Computed values

Calculations on Ge_Al in chalcopyrite AlInAs2 with a hydrogen-like model (on r²SCAN's band mass) (remark: a hydrogen-like estimate) yield a Ge donor level below the conduction band minimum (HSE06) of 0.01 eV and a distance of the deepest charge transition level from the closer band edge, calculated with HSE06 of 0.01 eV.